Simulation summary

formula & space group & system & functional & remark & result \\
\hline
Ca$_2$Mn$_3$O$_8$ & C2/m & - & r2SCAN meta-GGA & not the ground state & net magnetic moment μ 0.69 μB/atom \\
GeTe$_2$ & I-42d & (110) face, film 12.4 angstroms in thickness & HSE12 & doubtful: it includes the strain energy of another functional's geometry & surface energy per unit area 0.41 J m-2 \\
Pb5SSe2Te2 & I4mm & (110) surface, 8.8 Å film & HISS & doubtful: it includes the strain energy of another functional's geometry & surface energy per unit area 0.19 J m-2 \\
Ni$_2$AgIn$_2$ & - & slab model of the (11-20) surface, ca. 9 Å thick, outermost silver exchanged for gold & BEEF-vdW & - & E$_{vac}$ − E$_F$ 4.58 eV \\
ordered Sn$_{0.25}$Ge$_{0.25}$Si$_{0.5}$O$_2$ & P2/m & neutral Ge vacancy defect, pure-element reservoirs, 48-atom supercell & DFT (PBEsol) & - & ΔE$_f$ 11.47 eV \\
Mg$_2$ZnO$_3$ & Cmmm & (010) face, film 12.7 angstroms in thickness & WC & - & calculated minimum vertical band gap 3.058 eV \\
RuCo$_2$Ni$_3$Al$_6$ & Pmm2 & - & vdW-DF2 & doubtful: it includes the strain energy of another functional's geometry & heat of formation -0.59 eV per atom \\
SrMgIrO$_6$ & P312 & (11-20) face, film 7.8 angstroms in thickness & HSE06 hybrid DFT & - & DOS near E$_F$ (about ±0.2 eV) 0.170 states/eV per atom \\